Simulation summary

HSE06 predicts that the silicon–magnesium complex (Si_C–Mg_Si) in 4H-SiC (4H polytype, charge -1, spin 1/2, on the quasi-cubic site of C and the quasi-cubic site of Si, about C3v symmetry, nucleus: Si with 4 C at 1.90 to 1.91 Å, 3.26 Å from the atom with the most spin) (remark: the isotropic part lacks core polarization) has a ²⁹Si isotropic hf coupling (Axx + Ayy + Azz)/3 of -24.7 MHz and a ²⁹Si dipolar hyperfine coupling T (A∥ = a_iso + 2T) of -0.25 MHz. DD-PBE0 on HSE06 geometries gives the selenium–gold complex (Se_Si–Au_Si) in diamond cubic Si (charge 0, spin 1/2, about Cs symmetry, nucleus: Si with 4 Si at 2.35 to 2.36 Å, 5.82 Å from the atom with the most spin, mean of 2 alike) (remark: sensitive to the k-mesh; the isotropic part lacks core polarization) a ²⁹Si isotropic hf coupling (Axx + Ayy + Azz)/3 of -10.0 MHz and a ²⁹Si dipolar hyperfine coupling T (A∥ = a_iso + 2T) of -2.03 MHz. DD-PBE0 on HSE06 geometries predicts that the sodium–boron complex (Naᵢ–B_Si) in α-quartz SiO₂ (charge +1, spin 1/2, about C1 symmetry, nucleus: Si with 4 O at 1.61 to 1.62 Å, 3.82 Å from the atom with the most spin) (remark: not fully relaxed; the isotropic part lacks core polarization) has a ²⁹Si isotropic hf coupling (Axx + Ayy + Azz)/3 of 0.79 MHz and a ²⁹Si dipolar hyperfine coupling T (A∥ = a_iso + 2T) of -0.41 MHz. HSE06 predicts that the silicon–aluminum complex (Si_N–Al_Si) in beta-Si₃N₄ (charge +1, spin 1/2, on the N site with 3 Si at a mean 1.73 Å, about C1 symmetry, nucleus: Si with 3 N at 1.70 to 1.73 Å and 1 Si at 2.21 Å, 2.21 Å from the atom with the most spin) (remark: this charge is never the stable one; the isotropic part lacks core polarization) has a ²⁹Si isotropic hf coupling (Axx + Ayy + Azz)/3 of -33.0 MHz and a ²⁹Si dipolar hyperfine coupling T (A∥ = a_iso + 2T) of -4.50 MHz.